{"formula": "beta-quartz BeF2", "xc": "DFT (LDA)", "energy relative to the P3121 structure [meV/atom]": 16.12}